First-principles data

[PBEsol at r2SCAN's lattice] α-Al₂O₃, pair made of an Y atom occupying an Al lattice site and an O self-interstitial, C1-symmetric defect with net charge +1: d(O–O) at the defect = 1.368 Å